Calculated properties

Formula, Symmetry, Case, Method, Remark, Result
Ti-substituted Hf0.5Zr0.5O2 with the tetragonal P42/nmc structure and an Ti cation fraction of 12.5%, -, "epitaxially strained to the (111) plane of the polar phase at -2% biaxial strain, in its own lowest-energy orientation, single Hf14Zr14Ti4O64 SQS", r²SCAN+rVV10, "the tetragonal cell is distorted, and is tetragonal only on average", Born effective charge Z* of Ti (average) 5.34 e; Born effective charge Z* of Hf (average) 5.32 e; Born effective charge Z* of Zr (average) 5.36 e; Born effective charge Z* of O (average) -2.67 e
ordered Hf0.5Zr0.5O2, "Pc, No. 7", "N–N complex (N_O–N_O), polar orthorhombic phase, Hf and Zr in alternate (001) planes, charge +1, spin 1/2, on the O site with 1 Hf and 2 Zr at a mean 2.11 Å and the O site with 1 Hf and 2 Zr at a mean 2.11 Å, about C1 symmetry, nucleus: Zr with 6 O at 2.11 to 2.34 Å and 1 N at 2.19 Å, 3.03 Å from the atom with the most spin", PBEsol on HSE06 geometries, the isotropic part lacks core polarization, axial hyperfine parameter b of ⁹¹Zr (defined by A∥ = a + 2b) -8.78 MHz
α-quartz silica, -, "C–F complex (C_O–F_O), overall spin moment 1 μB when the defect charge is 0, 0 μB when it is -1", DD-r²SCAN, -, transition level ε(0/−1) measured from the VBM 6.34 eV; transition level ε(0/−1) measured down from the CBM 4.24 eV
gas-phase ion-pair formation e⁻ + SnCl(NMe2)2 → SnCl(NMe2)⁻ + NMe2⁺ (rearranged) + e⁻, -, -, B2GP-PLYP-D3(BJ)//ωB97X-D3(BJ), not checked against measurements, "Eth (thermochemical, 0 K) 5.60 eV"
metathesis reaction WH3(O)Cl + BH3 → WH4(O) + BH2Cl in the gas phase, -, -, PBE0-D3(BJ)//ωB97X-D3(BJ), not checked against measurements, H(products) − H(reactants) at 298 K 93.4 kJ/mol
the reaction Pt(CH2CHCH2)2* → Pt(CH2CHCH2)* + CH2CHCH2* on Si-terminated PtSi(011) (axes b < a < c) precovered with 3.8 N(CH3)2 per nm², -, 1.58 nm² cell, harmonic transition-state theory on r²SCAN+rVV10//rev-vdW-DF2, "the same calculation in rev-vdW-DF2 missed its lab check on clean surfaces' barriers; may be too fast, as any rise to the separated fragments isn't counted", "log10(k1/s⁻¹), forward step, T = 200 °C 9.8; log10(k1/s⁻¹), forward step, T = 300 °C 10.4; log10(k1/s⁻¹), forward step, T = 400 °C 10.8; log10 of the reactive sticking coefficient at 300 °C, neglecting site blocking by the layer 0.0"
SiF2CH3* → CH3* + SiF2* on the Si-terminated ZrSi2(021) surface (c < a < b), -, -, harmonic transition-state theory on r²SCAN+rVV10//rev-vdW-DF2, the same calculation in rev-vdW-DF2 missed its lab check on barriers, "log10(k1/s⁻¹), forward step, T = 200 °C -5.5; log10(k1/s⁻¹), forward step, T = 300 °C -2.3; log10(k1/s⁻¹), forward step, T = 400 °C 0.0; common logarithm of the rate constant of the back reaction in s⁻¹ per site, at 300 °C and unit coverages -4.6"
zinc-blende BP, F-43m, interstitial Pt, G0W0@r²SCAN + r²SCAN relaxation energies, "a lower state may be missing; spin-orbit coupling matters here, and is left out; less sure for a partly filled d or f shell; a charge may not be stable; an unsure finite-size correction; not converged with the cell's size; not checked against measurements", transition level ε(+2/+1) measured from the VBM 0.13 eV
P_Mo substitutional defect at the coincidence-site interface of tetragonal-phase MoSi2(110) and N-terminated WC-structured TaN(0001), -, "one solute per 0.71 nm² of interface, lattice-matched at 4:9 surface cells with a 0.1° twist, mismatch strain of 2.8% and 2.5% taken up by TaN", GGA-PBEsol, "not checked against measurements; an idealized interface, with no sites tried inside the TaN; the solute relaxes over 1 Å off that site", solute segregation energy to the energetically preferred site from a substitutional site in bulk MoSi2 (negative if bound) -4.69 eV
amorphous InGaZnO4 (cooled at 270 K/ps), -, "In atom (neighbours O at 2.08, 2.16 and 2.25 Å; nearest metal Ga at 3.14 Å; 3.79 Å from the defect) with the most spin in its sphere at an O vacancy holding one H (charge 0; as H on metal; the missing O was bonded to 2 In, 1 Ga and 1 Zn; nearest metals Ga at 1.8 Å, Zn at 2.0 Å, In at 2.3 Å, In at 3.6 Å and In at 3.7 Å)", LAK on r²SCAN geometries, a learned potential made the glass; this form is never the stable one in HSE06, local s spin magnetization inside the PAW sphere 0.204 electrons; p-electron spin moment of the atom within its PAW sphere 0.065 electrons; on-site d spin population (PAW sphere) 0.000 electrons
amorphous indium gallium zinc oxide with an atomic ratio of In:Ga:Zn = 3:1:2, -, "In atom (bonded to 4 O; to 6 O without the defect; 2.69 Å from the defect) at an O vacancy (charge 0; the missing O was bonded to 2 In, 1 Ga and 1 Zn; nearest metals In at 1.7 Å, Ga at 1.8 Å, In at 2.7 Å, Zn at 2.7 Å and Ga at 3.6 Å)", r2SCAN meta-GGA, "such values missed their lab check, which had only other elements; a learned potential made the glass", ¹¹⁵In nuclear quadrupole coupling constant (C_Q) -317 MHz; electric field gradient asymmetry parameter 0.67
amorphous In2O3, -, "reaction In-O + NH3 → In-NH2 + H-O of one molecule with one In-O bond, at one 2.21 Å bond picked for a low transition state, with the attacked In bonded to 5 O, and the leaving O to 4 In at angles of 86°, 94° and 146° to the bond, at the transition state", r²SCAN+rVV10, a learned potential made the glass; other bonds change too, Bader charge on the attacked In atom 1.86 e; q_Bader(leaving O) -1.33 e; AIM charge on the nitrogen atom from the reactant molecule -1.34 e; transferred-H Bader charge 0.64 e
SiO2/Si0.5Ge0.5(001) stack with the Si0.5Ge0.5 coherently strained to silicon, -, O atom (bonded to 2 Si at 1.64 to 1.65 Å with an angle of 134°; 2.5 Å from the defect's centre; 2.1 Å into the amorphous SiO2 from the interface) at an O vacancy (charge 0; 0.7 Å into the amorphous SiO2 from the interface) in a stack, PBEsol ΔSCF on HSE06 geometries, atoms' shifts narrowly missed their lab check; one small model of the interface; the alloy is an ordered stand-in, "ΔBE (O 1s, same atom, with defect minus without) -0.42 eV; O 1s binding-energy shift excluding final-state screening, vs. the same atom with no defect -0.01 eV; screening part of the defect-induced O 1s core-level shift (same atom, with vs. without the defect) -0.41 eV"
SiO2 on Si3N4, -, Si atom (bonded to 1 O at 1.62 Å and 3 N at 1.72 to 1.79 Å; bonded to the added O; 3.1 Å into the amorphous Si3N4 from the interface) at interstitial O (charge 0; 2.4 Å into the amorphous Si3N4 from the interface) in a stack, PBEsol ΔSCF on HSE06 geometries, atoms' shifts narrowly missed their lab check; one small model of the interface; atoms move off their sites; the frozen core made Si's shifts 12% too large in test molecules, Si 2p binding energy shift relative to the average inside the defect-free amorphous Si3N4 0.56 eV; initial-state part of ΔEB(Si 2p) w.r.t. the mean EB of interior sites in amorphous Si3N4 with the defect absent 0.40 eV; final-state relaxation component of the silicon 2p photoemission shift from the average line inside the amorphous Si3N4 before the defect is introduced 0.16 eV
amorphous In-Ga oxide (In:Ga = 1:5), -, nearest metal to an H on metal at an O vacancy holding two H (charge +2), r²SCAN ΔSCF, not checked against measurements; a learned potential made the glass; some sites include a lasting rearrangement of the glass, 1-sigma scatter of the Ga 2p core-electron binding energy shift (ΔCEBE) across 9 sites where the atom concerned is gallium 0.23 eV
monoclinic hafnium oxide, "P21/c, No. 14", "Mg–Zr complex (Mg_Hf–Zr_Hf), charge -1, spin 1/2, about C1 symmetry, nucleus: Mg with 6 O at 2.02 to 2.24 Å, part of the defect, 2.17 Å from the atom with the most spin", r²SCAN on HSE06 geometries, this charge is never the stable one, ²⁵Mg nuclear quadrupole coupling constant 4.39 MHz; Voronoi spin population of the atom -0.004 electrons
"β-Si3N4(0001), bare and reconstructed", -, "one impact of a neutral 25 eV Ar atom, along the surface normal, aimed 0.1 Å off the outermost atom (N), line of flight 0.10 Å from N at the top and 1.47 Å from Si 0.6 Å down from the top, substrate at 0 K, depths positive below the host's highest atom, negative above", r²SCAN molecular dynamics, "one trajectory, not a mean", change in potential energy ΔU at t = 359.7 fs 8.31 eV; change in potential energy ΔU at t = 526.2 fs 3.94 eV
gaseous NiCl2(OH2), -, name: aquadichloronickel, G0W0@ωB97X-D3(BJ)//ωB97X-D3(BJ), not checked against measurements, "ionization energy of occupied level 25, counted from the highest, degenerate levels grouped 24.1 eV; ionization energy of occupied level 26, counted from the highest, degenerate levels grouped 24.4 eV; ionization energy of occupied level 27, counted from the highest, degenerate levels grouped 34.7 eV"
H-terminated Ge(111) (one H per surface Ge atom), -, "etch step (*Ge)3GeH + Br(g) → (*Ge)3Ge• + HBr(g) (Br• taking H), supercell cross-section 1.25 nm²", r²SCAN+rVV10, "its k-points omit Γ, so the gap may be too wide", "slab valence band maximum (VBM) including surface states, relative to vacuum, before reaction -4.69 eV; lowest unoccupied orbital energy of the initial slab on the absolute vacuum scale -3.20 eV; E_HOMO of the reacted slab (E_vac = 0, any gas product removed) -4.71 eV; vacuum-referenced energy of the slab's lowest unoccupied state after reaction and desorption of any volatile product -4.13 eV"
the aqueous cleavage of the Al-N bond of AlCl2(H2O)-NHAl(OH)2(H2O) (a cluster model of AlN) by OH⁻, -, "3 further explicit waters, etchant at 1 mol/L, hydrolysis", PBE0-D3(BJ)/SMD//B3LYP-D4, "this method missed its lab check; the change with temperature is unreliable; the metal has fewer neighbors than in many solids, so may react far more easily than its film; the metal may hold too few waters; ωB97M-V's barriers on metals are below measured ones; forms with a further bridge, which can be much lower, were left out", log10 of the per-bond transition state theory rate in s⁻¹ at 80 °C in 1 M etchant 7.4
shorted metal-ferroelectric-metal structure of Pca2_1 Hf0.5Zr0.5O2(111) with Ru(0001) as top and bottom electrodes, -, "6 cation planes thick, ordered alloy, hcp Ru strained to fit the film, abrupt single-domain model, polarization counted from cubic fluorite, with Hf in place of all the outermost cations at its top interface, polarized toward the top interface", LDA on r²SCAN+rVV10 geometries, not checked against measurements, electron barrier shift ΔΦe at the upper interface (nonstoichiometric minus stoichiometric) -0.10 eV
"thermal ALD of NiSi on Ni/Si-terminated NiSi(010) (axes b < a < c) from Ni(iPr-amd)2, then Si2Cl6, then H2", -, "doses: 10 Pa for 2 s then 100 Pa for 10 s then 100 Pa for 10 s, with 5 s purges, iPr-amd: N,N'-diisopropylacetamidinate", a mean-field microkinetic model on RPBE//rev-vdW-DF2 (worse than guessing on published processes), "this model missed its lab check; may include a sideways shift of the top layer, which this method favours; growth from the precursor alone may be false; the precursor already loosens a ligand as it lands; the model has no sink for the precursor's carbon, so any that stays limits growth; saturation is unsure, as dense layers rebuild the surface; no growth of NiSi; that may be false, as this functional puts deposition too far uphill", net areal density of Ni atoms added per cycle at 400 °C 0.00 atoms/nm²; net areal density of Si atoms added per cycle at 400 °C 0.00 atoms/nm²
single Nb adatom on uncoated GaN(10-10), -, non-reacted adsorption configuration, r²SCAN+rVV10, this method missed its lab check; the intact adatom is only metastable, Eb = E_slab + E_atom − E_slab+atom 4.76 eV
H-decorated N_Si near the (001) Si–HfO2 interface, -, "8.2 Å from the bottom HfO2/Si(001) interface (interface 2), on the Si side", r2SCAN meta-GGA, one site in one model; not checked against measurements, energy gain on capture of a free H atom (positive if bound) without change of the charge state +1 2.34 eV
the reaction Si2H6* → SiH3SiH2* + H* on Si-terminated TaSi2(10-12) precovered with 7.9 CH3 per nm², -, 1.53 nm² cell, harmonic transition-state theory on RPBE//rev-vdW-DF2, "the surface itself rearranges; the layer rearranges into a higher form than its reference, and a lower one may exist; an adsorbed state may be short-lived; the layer has a lower arrangement that the search missed; the barrier may be too low, as DFT didn't follow the whole path", "common logarithm of the rate constant of the back reaction in s⁻¹ per site, at 300 °C and unit coverages 2.4"
subsurface H migration toward the (100) surface of Rh, -, "H adlayer at 15.5 atoms nm⁻², 9 per cell, its weakest-bound atom from the most stable site 2.15–4.3 Å deep to the most stable site no deeper than 2.15 Å, other adatoms left on the surface, no tunneling", BEEF-vdW + harmonic transition-state theory on rescaled rev-vdW-DF2 geometries and vibrations, not checked against measurements, log10 of the rate coefficient in 1/s at 200 °C 7.5; log10 of the rate coefficient in 1/s at 300 °C 8.4; log10 of the rate coefficient in 1/s at 400 °C 9.1
aq. reaction producing NH3 + ZrF4 from HF + ZrF3(NH2), -, "purely implicit solvation in pure water, undissociated molecules at 1 M", PBE0-D3(BJ)/SMD//B3LYP-D4, checked against only a few measurements; the continuum hydrates HF too weakly, free-energy change ΔG from reactants to products at 25 °C -110.2 kJ/mol
amorphous InGaO_x (In/Ga = 3/1), -, "O atom (bonded to 2 In and 1 Ga; 3.31 Å from the defect) at an O vacancy with one H 3.2 Å away (charge -1; as H on metal; the missing O was bonded to 4 In; the metals nearest to the vacant site are In at 1.8 Å, In at 1.8 Å, In at 2.4 Å, In at 3.8 Å and In at 3.8 Å)", r2SCAN meta-GGA, "such values missed their lab check; a learned potential made the glass; metals trap two of the electrons, and in HSE06 such forms are almost never as stable as charge +1", ¹⁷O quadrupolar coupling constant C_Q 5.40 MHz; electric field gradient asymmetry parameter 0.12
substitutional Sn on an In site with added F near the amorphous HfO2/amorphous In2O3 interface, -, "within non-crystalline In2O3, 6.6 Å from interface no. 1", HSE06 hybrid DFT, one site in one model; the passivant doesn't stay bonded at the defect, "spin-only total magnetic moment of the supercell, charge state +2 0.00 μB"
MgZn3Se4, P-43m, "interstitial Si, an ordered alloy", DD-RSH-CAM, a lower state may be missing; a charge may not be stable; this method missed its lab check on levels, free-to-bound emission linewidth at 300 K (hole capture in charge state +1) 0.62 eV
ordered Ga0.875Al0.125As, "F-43m, No. 216", "Au substitutional on Ga (Au_Ga), ordered compound, not a random alloy, Wyckoff site 4a, 4 × As at d_avg = 2.46 Å", HSE06 hybrid DFT, this charge state isn't settled, "minimum Au–As interatomic distance in charge state +1 2.47 Å; Au off-site displacement, q = +1 0.06 Å; minimum Au–As interatomic distance in charge state -1 2.48 Å; Au off-site displacement, q = -1 0.06 Å"
post-reaction complex of the ligand exchange RuCl4 + AlH(CH3)2 → RuHCl3 + Al(CH3)2Cl in the gas phase, -, multiplicity: singlet, ωB97M-V//ωB97X-D3(BJ), not checked against measurements; a ground state's spin is unsure; spin-contaminated, H − H(separated reactants) at 298 K -256.9 kJ/mol